formula; symmetry; case; method; remark; result
gaseous MoCp(NO); -; name: (cyclopentadienyl)(nitrosyl)molybdenum; ωB97X-D3(BJ); a ground state's spin is unsure; "shortest Mo–C bond length (central atom to ligand) 2.284 Å; longest center-to-ligand Mo–C distance 2.413 Å; Mo–N distance 1.772 Å; cyclopentadienyl–molybdenum–nitrogen angle 134 deg"
3-hexyne adsorbed on β-Si3N4(0001) with 6.0 F and 6.0 NH per nm²; -; associative (non-dissociative) adsorption at 0.67 nm⁻²; ωB97M-V//r2SCAN+rVV10; not checked against measurements; adsorption energy, defined as E(adsorbate/surface) − E(surface) − E(free adsorbate) -0.58 eV
Pca21-phase HfO2 doped with 6.25% La and 6.25% Y (cation-site basis) and containing 3.12% compensating O vacancies (O-site basis); -; zero external stress, one special quasi-random Hf28La2Y2O62 cell, domain-wall-free switching with interchange of the spacer and polar layers; PBEsol; "the same calculation in r2SCAN+rVV10 missed its lab check; real films switch at far lower fields"; "intrinsic coercive field from max. dE/dP along the path, forward switching 10.8 MV/cm; ideal coercive field from the steepest point of the switching energy profile, backward 5.5 MV/cm"
WOCl4 adsorbed on bare Si(100), with buckled dimers (p(2×2)); -; coverage 0.85 per nm², intact; r2SCAN+rVV10; "the program warned about an electronic state; not fully relaxed; at best metastable, as a reacted form is lower in r2SCAN+rVV10"; "net Bader charge of the adsorbate -1.63 e; vacuum level shift upon adsorption -0.09 eV; absolute net spin population of the adsorbate from Hirshfeld analysis 1.86 Bohr magnetons"
fluorine interstitial in the subsurface region of CoSi2(111) (Si-terminated); -; F coverage 10.1 atoms/nm² (5 per cell), most weakly bound atom at its most stable subsurface site within 2.58 Å of the surface, the rest staying adsorbed; r2SCAN+rVV10 on rescaled rev-vdW-DF2 geometries; "the same calculation in rev-vdW-DF2 missed its lab check on pure metals; the thin clean slab is slightly more stable with its upper planes slid; a whole plane shifted sideways, so it may depend on the slab's size; metastable, as a structure with a displaced host atom lies lower"; energy relative to adsorbed F 3.67 eV
free pair of neutral argon and tin atoms; -; lowest electronic state found, positive when Sn carries the partial positive charge; scalar-relativistic r2SCAN; -; "dipole moment μ at an interatomic distance of 0.6 Å -2.52 D; dipole moment μ at an interatomic distance of 0.7 Å -2.02 D; dipole moment μ at an interatomic distance of 0.8 Å -1.70 D; dipole moment μ at an interatomic distance of 0.9 Å -2.17 D; dipole moment μ at an interatomic distance of 1 Å -2.98 D; dipole moment μ at an interatomic distance of 1.1 Å -3.80 D"
capture of a free electron by vapor-phase RuF(CO)3 with dissociation to RuF(CO)2⁻ + CO; -; -; B2GP-PLYP-D3(BJ)//ωB97X-D3(BJ); not checked against measurements; thermochemical threshold at 0 K -1.90 eV
amorphous SiO2 with 4.1 OH per nm²; -; "reaction O-H* + HfCpCl3 → O-HfCl3* + CpH (HfCpCl3 = trichloro(cyclopentadienyl)hafnium) at a full inhibitor layer of bis(dimethylamino)dimethylsilane (bound by SiMe2(NMe2)2 + H* → SiC4H12N* + C2H7N; 2.1 per nm²), less one molecule per cell,, 1.45 nm² cell, gas at 10 Pa"; transition-state theory on optB88-vdW//r2SCAN+rVV10; "not checked against measurements; one patch of a glass that a learned potential made; the reference layer relaxed to a lower form; the slab has a lower form; with estimated vibrations"; log10 of the first-order rate constant for reaction of the adsorbed species, in s⁻¹, at 250 °C -2.2
MnP-type RhSi; -; lattice constants ordered as b < a < c; r2SCAN + Boltzmann transport with electron-phonon scattering; this method missed its lab check; "a-axis phonon-limited resistivity at 295 K 245 micro-ohm cm; ρb(295 K), phonon-limited 24.2 micro-ohm cm; ρc(295 K), phonon-limited 65.6 micro-ohm cm; electron-phonon resistivity ρe-ph at 295 K (inverse of the orientationally averaged conductivity) 49.4 micro-ohm cm; phonon-limited electron mean free path at 295 K, calculated as ρλ divided by the phonon-limited resistivity 5.21 nm"
POF3_ads on cobalt (0001); -; -; r2SCAN+rVV10//rev-vdW-DF2; "the same calculation in rev-vdW-DF2 missed its lab check on binding energies; some starts fell apart, so it may be short-lived"; "harmonic ΔG_ads at 200 °C, 10 Pa 0.66 eV; harmonic ΔG_ads at 300 °C, 10 Pa 0.88 eV; harmonic ΔG_ads at 400 °C, 10 Pa 1.10 eV"
aqueous one-electron redox couple [VOF(OH)(H2O)3]⁺, H⁺/[VOF(H2O)4]⁺; -; -; ωB97M-V/C-PCM//B3LYP-D4 with no outer waters; the same calculation in ωB97M-V/SMD missed its lab check; E° vs SHE 1.48 V
reaction Mo(N(CH3)2)* + H* → Mo* + HN(CH3)2* on Mo(321); -; -; harmonic transition-state theory on RPBE//rev-vdW-DF2; "the saddle is only one stage's, and another may be higher; the barrier may be too low, as DFT didn't follow the whole path; DFT didn't follow the whole path"; "log10 of the forward rate constant in site⁻¹ s⁻¹ at 200 °C and unit coverages -4.9; log10 of the forward rate constant in site⁻¹ s⁻¹ at 300 °C and unit coverages -1.7; log10 of the forward rate constant in site⁻¹ s⁻¹ at 400 °C and unit coverages 0.5; log10 of the reverse rate constant in s⁻¹ at 300 °C, per site at unit coverages 5.5"
NiAl; Pm-3m; O trapped at a vacancy of Al; PBEsol on rescaled r2SCAN geometries; "not checked against measurements; the lone vacancy reconstructs, with one Ni atom moved from its own site to a site of Al"; "log10 of the vacancy-to-host-atom ratio at which half of the oxygen is trapped at 100 °C -20.1; log10 of the vacancy-to-host-atom ratio at which half of the oxygen is trapped at 400 °C -10.9; log10 of the vacancy-to-host-atom ratio at which half of the oxygen is trapped at 800 °C -6.6"
vapor-phase H2O addition to RuO4 producing RuO3(OH)2; -; -; ωB97M-V//ωB97X-D3(BJ); not checked against measurements; Δ‡H at 298 K (singlet PES, referenced to separated reactants) 130.9 kJ/mol
OH⁺ + Sc(OH)2 + 2e⁻ fragmentation channel of gas-phase Sc(OH)3 under electron impact; -; -; B2GP-PLYP-D3(BJ)//ωB97X-D3(BJ); not checked against measurements; thermochemical threshold at 0 K 18.38 eV
reduced-density amorphous InGaZnO4 (ρ = 4.75 g cm⁻³); -; "Zn atom (bonded to 4 O; to 5 O without the defect; 3.34 Å from the defect) at interstitial H (charge +1; as a hydroxyl; nearest metals In at 2.6 Å, In at 2.6 Å, In at 3.0 Å, Ga at 3.0 Å and Zn at 3.3 Å)"; r2SCAN; "such values missed their lab check; a learned potential made the glass"; "⁶⁷Zn C_Q -14.5 MHz; asymmetry ηQ of the quadrupole coupling tensor 0.77"
tetragonal WSi2; I4/mmm; ruthenium diffusion by exchange with a vacancy, at a W lattice site with a paired W vacancy, rich limits bounded by the pure elements or by spontaneously forming vacancies, no competing compounds included; optB86b-vdW on r2SCAN geometries; "the same calculation in r2SCAN missed its lab check; may not be converged with the cell's size; an upper bound; diffusion in real samples may be far faster"; "activation energy of diffusion with equilibrium vacancies, W-rich 9.17 eV; activation energy of diffusion with equilibrium vacancies, Si-rich 8.25 eV"
Ta(NH)Br2* dissociation to Ta(NH)Br* + Br* over ε-TaN(10-11) with N termination; -; -; harmonic transition-state theory on optB88-vdW//rev-vdW-DF2; "the same calculation in rev-vdW-DF2 missed its lab check on barriers; the saddle is mainly another motion than the bond's breaking"; "log10(kf/s⁻¹) at 200 °C 7.0; log10(kf/s⁻¹) at 300 °C 8.0; log10(kf/s⁻¹) at 400 °C 8.6; log10 of the reverse rate constant in s⁻¹ at 300 °C, per site at unit coverages 6.6"
gas-phase reaction SeHCl → Se + HCl; -; -; PBE0-D3(BJ)//ωB97M-V; "not checked against measurements; the products need a change of spin"; enthalpy of activation at 298 K (one step) 195.8 kJ/mol
SiO2-covered Si(001) (model #3); -; "Si atom (bonded to 1 H at 1.46 Å and 3 O at 1.63 to 1.65 Å; bonded to the added H; 1.9 Å into the amorphous SiO2 from the interface) at a regular Si-Si bond with added H (charge -1; 0.5 Å into the Si from the interface) in a stack"; PBEsol ΔSCF on HSE06 geometries; "atoms' shifts narrowly missed their lab check; one small model of the interface; the passivant doesn't stay bonded at the defect; the named bond stays whole, and another breaks; the frozen core made Si's shifts 12% too large in test molecules"; "change in the same atom's Si 2p binding energy on introducing the defect -0.45 eV; Si 2p initial-state shift referenced to the same atom without the defect -0.86 eV; final-state relaxation contribution to the Si 2p BE shift vs. the same atom with no defect 0.41 eV"
gas-phase reaction MoF(OH)4 → MoF(OH)3 + OH; -; -; a collision-limit estimate on r2SCAN-D4//PBE0-D3(BJ); not checked against measurements; "log10 of an upper bound on the high-pressure rate constant in s⁻¹ at 200 °C -21.2; log10 of an upper bound on the high-pressure rate constant in s⁻¹ at 300 °C -14.4; log10 of an upper bound on the high-pressure rate constant in s⁻¹ at 400 °C -9.6"
GeH4 on fluorinated m-HfO2(001) (7.6 bridging F/nm²); -; associative (non-dissociative) adsorption at 0.95 nm⁻²; r2SCAN+rVV10; "one of several forms of this termination; the surface is metastable, as it has a lower form"; "E_def,surf 0.05 eV; adsorbate contribution to the deformation energy 0.02 eV; interaction energy of the deformed adsorbate and surface -0.52 eV; non-local dispersion part of the adsorption energy -0.20 eV; adsorption ΔZPE 0.05 eV; highest adsorbate harmonic frequency 2214 1/cm"
Cu substituted at the W position in non-crystalline W4N; -; mean across local environments, one per site; RPBE on r2SCAN geometries; "not checked against measurements; a learned potential made the glass; sites were chosen for an easy hop of the host's atom"; "attractive interaction energy with a neighbouring W vacancy (negative if repulsive) 0.10 eV; activation barrier for a jump into an adjacent vacant W site 0.39 eV; activation energy offset from tungsten self-diffusion by vacancy hopping (migration energy difference minus vacancy binding energy) -0.45 eV"
B2 LaZn; -; r2SCAN-relaxed structure; r2SCAN + Boltzmann transport with a constant mean free path; "not checked against measurements; the lattice has imaginary phonons at 295 K in one or more functionals"; "orbital MR (B ⊥ I, Bλ = 100 T nm, three-axis average) 0.65 %; orbital MR (B ⊥ I, Bλ = 1000 T nm, three-axis average) 16 %; relative resistivity change from orbital motion in a longitudinal magnetic field, averaged over three axes at Bℓ = 100 T nm 0.24 %; relative resistivity change from orbital motion in a longitudinal magnetic field, averaged over three axes at Bℓ = 1000 T nm 3.3 %"
bare Mo(110) versus amorphous Al2O3 with 7.2 F per nm²; -; initial uptake of MoOCl4 with no inhibitor, precursor at 10 Pa; transition-state theory on rev-vdW-DF2//r2SCAN+rVV10 (no better than guessing on published processes); "this method missed its lab check on sticking probabilities; first steps on ideal surfaces, not a film's selectivity; one patch of a glass that a learned potential made; the limits are for a further step that takes 1 s or no time; the slab has a lower form; this approach missed its lab check on selectivity; uptake on Mo(110) may be too high"; "lower limit of log10 of the uptake rate on Mo(110) over that on fluorinated Al2O3 (250 °C) 2.1; lower limit of log10 of the uptake rate on Mo(110) over that on fluorinated Al2O3 (400 °C) 2.8; lower limit of log10 of the uptake rate on Mo(110) over that on fluorinated Al2O3 (550 °C) 3.2; upper limit of log10 of the uptake rate on Mo(110) over that on fluorinated Al2O3 (250 °C) 11.0; upper limit of log10 of the uptake rate on Mo(110) over that on fluorinated Al2O3 (400 °C) 12.7; upper limit of log10 of the uptake rate on Mo(110) over that on fluorinated Al2O3 (550 °C) 13.7"
one Cr atom on free-standing graphene with a single C vacancy, at 4% biaxial tension; -; where it lands; r2SCAN+rVV10; this method missed its lab check; vertical distance from the sheet midplane 0.97 Å
wurtzite GaN with Li on 2.08% of the cation sites and Si on 4.17% of the cation sites; -; stress-free, one quasi-random Ga45Si2LiN48 cell; r2SCAN+rVV10; this method missed its lab check; "ion-clamped dielectric constant perpendicular to c 5.32; out-of-plane optical dielectric constant (parallel to c) 5.48"
ZrO2; Pca21; interstitial Si; r2SCAN; -; "d_min(Si–O), q = +4 1.75 Å; d_min(Si–O), q = +2 1.72 Å; d_min(Si–O), q = 0 1.71 Å"
amorphous In-Ga-Zn-O (In:Ga:Zn = 1:1:2); -; "In atom (neighbours O at 2.09, 2.10, 2.13, 2.25, 2.33 and 2.56 Å; nearest metal Zn at 3.21 Å; 3.46 Å from the defect) at interstitial H (charge 0; as H on metal; nearest metals Zn at 1.6 Å, Zn at 2.1 Å, Zn at 2.8 Å, Zn at 3.2 Å and In at 3.3 Å)"; r2SCAN; "a learned potential made the glass; the structure isn't a minimum in HSE06; this form is never the stable one in HSE06"; "integrated s spin density within the atom's PAW sphere -0.001 electrons; atomic p spin population (PAW sphere) -0.001 electrons; d-orbital spin population in the atom's PAW sphere 0.000 electrons"
polar orthorhombic (Pca21) HfO2 with Ce on 12.5% of the cation sites; -; stress-free, one quasi-random Hf28Ce4O64 cell, single domain, axis 1 the long one and 3 along the polarization as counted from fluorite; r2SCAN; not checked against measurements; "stiffness coefficient C11 351 GPa; stiffness coefficient C22 395 GPa; stiffness coefficient C33 390 GPa; stiffness coefficient C23 137 GPa; stiffness coefficient C13 112 GPa; stiffness coefficient C12 142 GPa"
amorphous Ga-Zn oxide (Ga:Zn = 2:1); -; O atom (bonded to 3 Ga at 1.86 to 1.92 Å) (the 3rd highest in coupling of 3 such), defect-free, quenched sample 1; HSE06 on r2SCAN geometries; "such values missed their lab check; a learned potential made the glass"; electric quadrupole coupling constant C_Q of the O-17 nucleus 5.35 MHz
gas-phase dissociative ionization e⁻ + BH(NEtMe) → B(NEtMe)⁺ + H + 2 e⁻; -; -; B2GP-PLYP-D3(BJ)//ωB97X-D3(BJ); not checked against measurements; thermochemical threshold at 0 K 10.97 eV